Simulation summary

According to r2SCAN, monoclinic Hg₂BeTe₃ (#9) has an E_f of -0.27 eV per atom.
According to r2SCAN, Cu2CdGeS4 (Pc) has a hydrogenic donor ionization energy ED of 19.4 meV, a donor Bohr radius of 35.6 angstrom and a static dielectric constant for point-charge screening of 10.4.
At the r2SCAN+rVV10 level, tetragonal Cs₂TeO₂F₄ (#139) shows a volume of 20.8 Å^3/atom.
At the r2SCAN+rVV10 level, rhombohedral Li₆Mg (#148) shows an E_f of -0.01 eV per atom.
According to r2SCAN, trigonal HfZrN (#156) has a volume of 15.9 Å^3/atom.
At the r2SCAN+rVV10 level, orthorhombic Hg₃CdSe₄ (#31) shows a D_calc of 7.40 g/cm³, an energy relative to competing phases of 25 meV/atom, a cohesion energy of 2.14 eV per atom and a DOS(EF) of 0.00 per eV per atom.
At the r2SCAN level, the (100) tetragonal Sc₃SiN surface (#127) shows a WF of 2.70 eV.
At the learned potential, on a structure that it relaxed and DFT didn't level, the (312) surface of Fe5Ni7 (C2/m) (slab: large) shows an oxygen adsorption energy predicted by a machine-learning interatomic potential on a structure optimised by the potential rather than by DFT of -0.405 eV.
At the r2SCAN+rVV10 level, orthorhombic lithium aluminum diselenide (LiAlSe₂) (#33) shows a G of 19 GPa and a modulus of elasticity in tension of 51 GPa.
According to r2SCAN, Sr7Al12ReO24Se2 (R3m) (remark: the magnetic order is undecided) has a max. atomic moment of 2.97 Bohr magnetons, a μ0M of 0.07 T and an energetic preference for ferromagnetism over the lowest-lying alternative ordering of 0.0 meV per magnetic atom.
At the r2SCAN level, orthorhombic Al₂HfO₅ (#63) shows a volume of 11.0 Å^3/atom.
At the r2SCAN+rVV10 level, cubic In₇AlAs₈ (#216) shows an E_f of -0.38 eV per atom.